Simulation summary

Calculations on K substituting for Cs in rock-salt CsF in Fm-3m (1 in 16) with DFT-PBEsol yield an energy of substitution of 0.1 eV.